formula, case, functional, remark, result
Si–O bond cleavage in Si(OSiH3)(OH)2-OSiH3 (SiO2 cluster model) by two HF molecules in aqueous solution, "associative mechanism, not the lowest pathway located, 3 additional explicit waters, preformed etchant complex at 1 mol/L", PBE0-D3(BJ)/SMD//B3LYP-D4, this method missed its lab check, Δ‡G at 25 °C (greatest increase from the reactants or any preceding local minimum) 69.5 kJ/mol
C54 TiSi2 with Cl substituted on Ti sites at the (131) twin boundary, "substituting on the most open Ti site, one solute atom per 0.73 nm², with a the shortest axis and c the longest", r2SCAN, not checked against measurements; the solute relaxes over 1 Å off that site, impurity segregation energy with respect to a substitutional lattice site in bulk TiSi2 (negative if bound) -0.76 eV
ZB GaN containing 8.33% scandium (cation basis), "zero stress, one Ga44Sc4N48 special quasirandom structure (SQS)", LDA, not checked against measurements, E − Ewz 18.7 meV per formula unit
Ir(C2H4)_ads → Ir_ads + C2H4_ads step on the Al/Ir-terminated IrAl(110) surface, -, optB88-vdW//rev-vdW-DF2, this method puts whole depositions too far uphill, ΔEr (each adsorbed species calculated separately) 0.43 eV